Calculated properties

HSE06 run on Al6C3N2 (R-3m, No. 166), Cd replacing Al (next to 1 C and 3 N), 1 in every 18 substituted finished: substitution energy = 3.53 eV
GGA-PBEsol run on AlCuTi (I4mm, No. 107), Ag replacing Cu, 1 in every 9 substituted finished: substitution energy = 0.46 eV
MS1 run on Zn2HgBe3Te6 (P3m1, No. 156), P replacing Te (next to 3 Be and 1 Zn), 1 in every 18 substituted (remark: doubtful: it includes the strain energy of another functional's geometry) finished: substitution energy = 1.00 eV
r²SCAN+rVV10 run on MoWS2Se2, Cl replacing S (next to 2 Mo and 1 W) in a sheet, 1 in every 12 substituted (remark: doubtful) finished: substitution energy = 1.18 eV
rev-vdW-DF2 run on Pd8V2As (P-1, No. 2), Au replacing Pd (next to 1 As), 1 in every 24 substituted (remark: doubtful: it includes the strain energy of another functional's geometry) finished: substitution energy = 0.43 eV
LDA run on Cu3Au-type Ni3Pt, Au replacing Ni, 1 in every 24 substituted (remark: doubtful: it includes the strain energy of another functional's geometry) finished: substitution energy = 0.67 eV
GGA-PBEsol run on B6As5Sb (Pm), Ga substituting for B (site 6 of 6), 1 in 24 finished: substitution energy = 0.59 eV
MS0 run on HgCd2Se2Te (Cm, No. 8), P replacing Se (site 3 of 4), 1 in every 12 substituted (remark: doubtful: it includes the strain energy of another functional's geometry) finished: substitution energy = 1.79 eV
LDA run on GaInN2 (Pm, No. 6), Pb replacing In (site 2 of 3), 1 in every 6 substituted (remark: doubtful: it includes the strain energy of another functional's geometry) finished: substitution energy = 2.11 eV
r²SCAN run on β-KSiH3, Ga replacing Si, 1 in every 8 substituted finished: substitution energy = 0.72 eV
GAM run on kesterite SnZnCu2Se4 (I-4, No. 82), Na replacing Cu (site 2 of 2), 1 in every 10 substituted finished: substitution energy = -1.24 eV
r²SCAN run on Cu2RhBa (R3m, No. 160), Sr replacing Ba, 1 in every 8 substituted finished: substitution energy = -0.02 eV